Simulation summary

| compound | space group | functional | result |
|---|---|---|---|
| monoclinic Al₂Ga₂Fe₂Ba₃O₁₂ | P2₁ | r2SCAN+U | average Bader charge of Ba 1.64 e; average Bader charge of Fe 1.80 e; average Bader charge of Ga 1.91 e; average Bader charge of Al 2.56 e; average Bader charge of O -1.45 e |
| Y4MnOS6 | P63mc | r2SCAN | average Bader charge of Y 2.07 e; average Bader charge of Mn 1.20 e; average Bader charge of O -1.45 e; average Bader charge of S -1.34 e |
| triclinic C₁₆H₈O₃ | P1̄ | r2SCAN+rVV10 | average Bader charge of C 0.17 e; average Bader charge of H 0.09 e; average Bader charge of O -1.17 e |
| trigonal TiKIO₆ | P312 | r2SCAN | average Bader charge of K 0.90 e; average Bader charge of Ti 2.35 e; average Bader charge of I 3.63 e; average Bader charge of O -1.15 e |
| tetragonal Al₈Fe₄Th | I4/mmm | r2SCAN | average Bader charge of Th 1.43 e; average Bader charge of Fe -1.52 e; average Bader charge of Al 0.58 e |
| orthorhombic AuPd₁₄Mg | Amm2 | r2SCAN | average Bader charge of Mg 1.63 e; average Bader charge of Pd -0.09 e; average Bader charge of Au -0.41 e |
| LaGaIrO6 | P-31c | r2SCAN | average Bader charge of La 2.30 e; average Bader charge of Ga 2.00 e; average Bader charge of Ir 2.30 e; average Bader charge of O -1.10 e |
| hexagonal Ga₄MgY | P6̄m2 | r2SCAN | average Bader charge of Y 1.55 e; average Bader charge of Mg 1.54 e; average Bader charge of Ga -0.77 e |
| orthorhombic AuRb₂Sb | Cmcm | r2SCAN+rVV10 | average Bader charge of Rb 0.74 e; average Bader charge of Au -0.71 e; average Bader charge of Sb -0.77 e |
| tetragonal Ga₆PdLa | P4/mmm | r2SCAN | average Bader charge of La 1.46 e; average Bader charge of Pd -0.92 e; average Bader charge of Ga -0.09 e |
| monoclinic RbLi₂I₃O₉ | P2₁/c | r2SCAN | average Bader charge of Rb 0.89 e; average Bader charge of Li 0.90 e; average Bader charge of I 2.68 e; average Bader charge of O -1.19 e |
| orthorhombic UMgBa₂Se₅ | Cmc2₁ | r2SCAN+rVV10 | average Bader charge of Ba 1.46 e; average Bader charge of Mg 1.64 e; average Bader charge of U 1.96 e; average Bader charge of Se -1.30 e |
| CdS | P63mc | r2SCAN+rVV10 | average Bader charge of Cd 0.93 e; average Bader charge of S -0.93 e |
| monoclinic MoLa₂O₆ | P2₁/c | r2SCAN | average Bader charge of La 2.21 e; average Bader charge of Mo 2.83 e; average Bader charge of O -1.21 e |
| Mn4Se2S3 | C2/m | r2SCAN | average Bader charge of Mn 1.27 e; average Bader charge of Se -0.84 e; average Bader charge of S -1.14 e |
| SrYAgSe3 | P21/m | r2SCAN+rVV10 | average Bader charge of Ag 0.12 e; average Bader charge of Sr 1.53 e; average Bader charge of Y 1.96 e; average Bader charge of Se -1.20 e |
| RaCoAm2S5 | I4/mcm | r2SCAN | average Bader charge of Ra 1.54 e; average Bader charge of Co 0.87 e; average Bader charge of Am 1.72 e; average Bader charge of S -1.17 e |
| monoclinic Ir₆Cr₅W | P2/m | r2SCAN | average Bader charge of W 1.04 e; average Bader charge of Cr 0.95 e; average Bader charge of Ir -0.97 e |
| Y5Cu2Te | I4/mcm | r2SCAN | average Bader charge of Y 1.31 e; average Bader charge of Cu -2.22 e; average Bader charge of Te -1.85 e |
| orthorhombic RuMo₂Nb₃ | Cmmm | r2SCAN | average Bader charge of Nb 0.80 e; average Bader charge of Mo -0.56 e; average Bader charge of Ru -1.28 e |
| monoclinic C₃H₁₀NO₅P | P2₁/c | r2SCAN+rVV10 | average Bader charge of C 0.45 e; average Bader charge of H 0.32 e; average Bader charge of P 3.44 e; average Bader charge of O -1.37 e; average Bader charge of N -1.19 e |
| AgIn3 | R-3m | r2SCAN | average Bader charge of Ag -0.28 e; average Bader charge of In 0.09 e |
| Ba2Bi2O2Se3 | C2/m | r2SCAN+rVV10 | average Bader charge of Ba 1.52 e; average Bader charge of Bi 1.37 e; average Bader charge of O -1.31 e; average Bader charge of Se -1.06 e |
| tetragonal AlNi₅Sb | P4/mmm | r2SCAN | average Bader charge of Ni -0.45 e; average Bader charge of Al 2.05 e; average Bader charge of Sb 0.20 e |
| orthorhombic SnCa₃Te₄ | Cmmm | r2SCAN+rVV10 | average Bader charge of Ca 1.47 e; average Bader charge of Sn 0.80 e; average Bader charge of Te -1.30 e |
| tetragonal Ga₃Hf₂ | P4/m | r2SCAN | average Bader charge of Hf 1.11 e; average Bader charge of Ga -0.74 e |
| Nb6MnGa | Pm-3 | r2SCAN | average Bader charge of Nb 0.26 e; average Bader charge of Mn -0.58 e; average Bader charge of Ga -0.98 e |
| orthorhombic Zr₅Sc₃ | Cmmm | r2SCAN | average Bader charge of Sc 1.08 e; average Bader charge of Zr -0.65 e |
| Mn2VAl | P4/mmm | r2SCAN | average Bader charge of Mn -0.46 e; average Bader charge of V 0.58 e; average Bader charge of Al 0.34 e |
| monoclinic Sn₂Cu₂Eu | C2/m | r2SCAN | average Bader charge of Eu 1.35 e; average Bader charge of Cu -0.40 e; average Bader charge of Sn -0.28 e |
| AgGa8Al5 | I-4 | r2SCAN | average Bader charge of Ag -0.20 e; average Bader charge of Ga -0.57 e; average Bader charge of Al 0.95 e |
| rhombohedral Pd₂Ca₃ | R3̄ | r2SCAN | average Bader charge of Ca 1.27 e; average Bader charge of Pd -1.90 e |